Simulation summary

Task: estimate the revPBE0 result for orthorhombic Cd2SSeTe2Zn2 (No. 42).
Answer: volume 28.5 Å³ per atom

Task: estimate the r2SCAN+D3(BJ) result for Y5N4 (R-3m).
Answer: N(E) within ~0.2 eV of E_F 0.299 states/eV per atom

Q: What does PET-OMat-S (machine-learned potential) give for orthorhombic silver indium selenide (AgInSe2) (No. 31)?
A: The bulk modulus is 41 GPa.
When AgInSe2 (chalcopyrite, I-42d) is measured, the bulk modulus is 42 GPa.

Task: estimate the HSE06 result for Ca2PtPd (P4/mmm).
Answer: enthalpy of formation -0.82 eV atom⁻¹

Task: estimate the PBEsol result for tetragonal Fe4Nb (No. 139).
Answer: elastic constant C13 181.4 GPa, elastic constant C33 301.1 GPa, elastic constant C44 89.38 GPa, maximum local spin moment 2.472 μ_B, Hill-averaged Poisson ratio 0.344 and longitudinal sound velocity v_l (polycrystalline) 5.987 km s⁻¹

Task: estimate the HSE06 result for RuPdP (P4/nmm) (on the lattice of CoPdP).
Answer: N(E) within ~0.2 eV of E_F 0.484 states/eV per atom

Task: estimate the rVV10 result for rhombohedral As2CdZn2 (No. 166).
Answer: N(E) within ~0.2 eV of E_F 0.342 states/eV per atom

Task: estimate the PET-OMAD-S (machine-learned potential) result for hcp calcium (No. 194).
Answer: Voigt–Reuss–Hill shear modulus 7.96 GPa, Hill-averaged Young's modulus 20.78 GPa, elastic constant C11 28.63 GPa, elastic constant C12 16.16 GPa, elastic constant C13 8.46 GPa and elastic constant C33 37.51 GPa
When Ca (fcc, Fm-3m) is measured, the shear modulus is 7.4 GPa and the Young's modulus is 20 GPa.